formula, space group, case, functional, remark, result
ZrHfO4, Pc, "aluminum–aluminum defect pair (Al_Zr–Al_Zr), polar orthorhombic phase, Hf and Zr in alternate (001) planes, charge -1, spin 1/2, about C1 symmetry, nucleus: O with 1 Al at 1.86 Å, 1 Hf at 2.14 Å and 1 Zr at 2.29 Å, 2.85 Å from the atom with the most spin", DD-PBE0 on HSE06 geometries, this charge is never the stable one, Fermi contact hyperfine coupling a_iso of ¹⁷O -6.00 MHz; anisotropic ¹⁷O hyperfine coupling constant b (A∥ = a + 2b) -6.07 MHz; ¹⁷O quadrupolar coupling constant C_Q 2.51 MHz; net spin within the atom's Voronoi cell 0.034 electrons
"decomposition of HCl* to Cl* and H* on the (10-12) surface of TaSi2, Si-terminated and precovered with 5.2 Cl per nm²", -, periodic surface cell of 1.53 square nanometres, harmonic transition-state theory on r2SCAN+rVV10//rev-vdW-DF2, the same calculation in rev-vdW-DF2 missed its lab check on clean surfaces' barriers, "log10 k_fwd (s⁻¹) at 200 °C 9.8; log10 k_fwd (s⁻¹) at 300 °C 10.2; log10 k_fwd (s⁻¹) at 400 °C 10.5; lg(k_rev/s⁻¹) at 300 °C, site-normalised, unit coverages -0.1"
an α-In2Se3-type monolayer of Ga2Se2Te (Se-Ga-Te-Ga-Se from the bottom), -, "in a form with both metals fourfold, on its own relaxed lattice", DFT-r2SCAN, "not checked against measurements; rough, as the gap is nearly or fully closed; the gap closes away from the polar form, so it's sensitive to the k-mesh; the polar form is unstable", relative energy with respect to the polar structure -106.35 meV per 5-atom cell
"Cl-passivated Ge(111), one Cl per top Ge, with 14.4 nm⁻² O added by adsorption", -, in-plane supercell area: 1.25 nm2, HSE06//r2SCAN+rVV10, "a rebuilt layer, which a real surface needn't reach; r2SCAN+rVV10 missed its lab check on level shifts", E_v of the slab's upper half relative to E_vac -6.60 eV; E_LUMO − E_vac for the upper half of the slab -4.79 eV
cubic Nb, Im-3m, beryllium interstitial, RPBE on r2SCAN geometries, not checked against measurements, heat of solution of Be from bulk beryllium 2.02 eV
a Si dangling bond (backed by two Si and one O) near the interface of SiO2 on Si(001) (model 3), -, "0.7 Å into the Si from interface 2, total charge 0, reaction: Si• + HF → Si-F + H", RPBE, one path at one site in one model; not checked against measurements, asymptotic reaction energy (separated reactants to separated products) 0.63 eV
free-standing monolayer h-BN with a six-atom hole (one ring), -, 66 sheet atoms per periodic cell, HSE06-D3(BJ) on r2SCAN+rVV10 geometries, -, calculated gap between the filled and empty levels at Γ 3.99 eV
HBr-induced splitting of Al(OH)2(H2O)-AsH2 (AlAs model cluster) at its Al–As bond under aqueous conditions, -, "adduct-free direct pathway, 1 M etchant as a preformed complex, 3 added explicit waters", ωB97M-V/SMD//B3LYP-D4, this method missed its lab check; includes the metal's uptake of water; the metal may hold too few waters, "Gibbs free energy of association of the separated reactants into the reactant complex at 25 °C -26.1 kJ mol⁻¹; TS1 Gibbs energy minus the sum of the isolated reactant Gibbs energies (H transfer, T = 25 °C) 26.3 kJ mol⁻¹; relative Gibbs free energy of the intermediate at 25 °C (bond not yet cleaved, nothing new on the metal centre apart from water, separated reactants = 0) -73.6 kJ mol⁻¹; ΔG of TS2 relative to the separated reactants (Al–Br formation and Al–As cleavage, 25 °C) -31.2 kJ mol⁻¹; Gibbs free energy change from the separated reactants to the product complex at 25 °C -83.4 kJ mol⁻¹"